HSE06 predicts that a neutral niobium-on-silicon antisite (site 2 of 2) in ScSi₂NbO₈ (I4̄m2, no. 119) (36 atoms per supercell) has a calculated max. energy gap near EF of 3.974 eV, a calculated E_gap (HOMO-LUMO) of 0.000 eV, a net spin magnetization integrated over the cell of 0.998 μ_B and a largest on-site spin moment of 0.312 μ_B. PBE+D3(BJ) predicts that a free-standing 2D crystal of Sb₂S₃ (R3̄m, no. 166) (2-layer-thick film) has an electron affinity χ of 5.11 eV. r²SCAN+rVV10 predicts that the (010) PtNiGeSi surface (P2₁/m, no. 11) (3.5-Å-thick slab) (remark: doubtful) has a DOS within ~0.2 eV of EF of 0.325 states/eV per atom. HSE06 gives germanium incorporated on the phosphorus sublattice in Zn₂PI (R3m, no. 160) (1 out of 7) (remark: doubtful: a missing or small moment may come from starting with too little spin, or none) a net spin magnetization integrated over the cell of 0.000 μ_B and a largest on-site spin moment of 0.000 μ_B. GGA-PBEsol gives CrWN₂ (P3̄m1, no. 164) a mean atomic volume of 9.0 Å³ per atom. r²SCAN predicts that a neutral vacant aluminum site (next to 6 Al and 4 Ir) in MoRu₂Ir₂Al₄ (P3m1, no. 156) (36 atoms per supercell) (remark: doubtful: a label or description may not fit the structure that was computed) has an average outward relaxation of the first-neighbor shell around the defect of -0.214 Å. PET-MAD-S 1.6 (machine-learned potential) predicts that a neutral carbon interstitial in Zr₆CN₅ (P3̄m1, no. 164) (36-atom simulation cell, with respect to the elemental phases) has a formation energy of 3.62 eV. GGA-PBE predicts that a neutral N vacancy (next to 4 Hf and 2 Zr) in HfZrN2 (P-1) (32-atom cell, from the pure elements) (remark: doubtful) has a formation energy of 2.98 eV. PBE0 gives a neutral iron-on-bismuth antisite (site 1 of 2) in LaBi₂FeO₆ (R3, no. 146) (30 atoms per supercell) a net spin magnetization integrated over the cell of 20 μ_B and a largest on-site spin moment of 4.203 μ_B. HSE06@PBE predicts that a (112̄0) slab of akimotoite (MgSiO₃) (4.7-Å-thick slab) has an ionization potential of 7.98 eV. r²SCAN gives PdCdHgAl (Pm, no. 6) (remark: doubtful: it includes the strain energy of another functional's geometry) an E_mix (ref. PdCd₂Al and PdHg₂Al, both Pm) of -8.847 meV atom⁻¹. PBE+U gives a neutral H interstitial in cubic SrTiO3 (Pm-3m) (40-atom cell) a net spin magnetization integrated over the cell of 1 μ_B and a largest on-site spin moment of 0.422 μ_B. GGA-PBE predicts that the (0001) alpha-quartz GeO₂ surface (7.7-Å-thick slab) has an average nearest-neighbor distance ⟨dNN⟩ of 1.771 Å, a film thickness measured between the outermost atomic centers of 5.624 Å and a minimum interatomic distance of 1.742 Å. PBE+rVV10L gives a sheet of Ta2Nb2Se3STe4 (remark: doubtful) a vacuum work function of 5.14 eV. SevenNet-0 (machine-learned potential) predicts that a neutral Si vacancy (4-fold site) in YPt2Si2 (P4/nmm) (30-atom cell, from the pure elements) has a formation energy of 1.07 eV. PBEsol0 gives a neutral vacant silicon site in willemite-II Si₃N₄ (28 atoms per supercell) a calculated max. energy gap near EF of 2.986 eV, a calculated E_gap (HOMO-LUMO) of 2.107 eV, a net spin magnetization integrated over the cell of 4 μ_B and a largest on-site spin moment of 0.529 μ_B. As measured, undoped Si3N4 (amorphous) has a band gap of 5.0 eV (298 K). LDA predicts that a free-standing 2D crystal of skippenite (Bi₂Se₂Te) (3-layer-thick film) has an ionization potential of 5.68 eV. revPBE+D3(BJ) gives B substituting for Si (site 3 of 4) in SnSi4Ge5 (Cm) (1 in 12) (remark: doubtful: it includes the strain energy of another functional's geometry) a ΔE_sub of 0.67 eV. PET-MAD-S 1.6 (machine-learned potential) gives cadmium incorporated on the lithium sublattice in LiNbS₃ (R3̄, no. 148) (1 out of 6) a ΔE_sub of 0.95 eV. PBE0@PBE gives a free-standing 2D crystal of WMoO₆ (Pm, no. 6) (1 ML) a calculated bandgap energy of 3.44 eV. PBE+D3(BJ) gives a free-standing 2D crystal of BiSb₃Te₆ (Pm, no. 6) (1 ML) an electron affinity χ of 4.22 eV. PBE+D3(BJ) predicts that a free-standing 2D crystal of 3R-MoSe₂ (2-layer-thick film) (remark: doubtful) has an electron affinity χ of 3.95 eV. r²SCAN gives GeSn₅N₈ (Pm, no. 6) a calculated bandgap energy of 0.48 eV. r²SCAN gives iodine incorporated on the tellurium sublattice (site 2 of 3) in VMoSTe₃ (P3m1, no. 156) (1 out of 12) (remark: doubtful: it includes the strain energy of another functional's geometry) a ΔE_sub of 0.03 eV. GGA-PBE gives the (112̄0) LaAuO₂ surface (R3̄m, no. 166) (7.8-Å-thick slab) a surface energy of 0.63 J/m2. SevenNet-l3i5 (machine-learned potential) predicts that a sheet of SnBiSbTe4 (R3m) (1 layer) (remark: doubtful: it includes the strain energy of another functional's geometry) has an E_f of -0.22 eV per atom. GGA-PBEsol predicts that spinel Hf₃N₄ has an E_f of -1.79 eV per atom. GGA-PBEsol gives the (112̄0) TiW₃Al₂C₂ surface (P3m1, no. 156) (4.5-Å-thick slab) a calculated bandgap energy of 0.00 eV. MACE-MPA-0 (machine-learned potential) gives Eu₄Se₃S (Pm3̄m, no. 221) a bulk elastic modulus of 46 GPa. PBE0@PBE predicts that a (11-20) film of LaLuO3 (about 8 Å thick (on the ordered crystal's own axes)) has a calculated lowest direct band-gap energy E_dir of 5.375 eV. BLYP gives the (112̄0) Ga₂CO surface (P3m1, no. 156) (6.7-Å-thick slab) (remark: doubtful) a DOS within ~0.2 eV of EF of 0.088 states/eV per atom. GGA-PBEsol predicts that a slab model of the (110) surface of TiZn (~9 Å thick, outermost Zn replaced by Al) has an average nearest-neighbor distance ⟨dNN⟩ of 2.697 Å, a distance between the outermost atomic planes of 7.338 Å and a nearest-neighbour distance from a substitution site to the rest of the slab of 2.729 Å.